DFT results

Formula	Space group	System	Functional	Calculated band gap [eV]
Ru-Rh-Co-Al compound RuRhCoAl3	P3m1	(11-20) surface, 4.1 Å film	r²SCAN+rVV10	0.00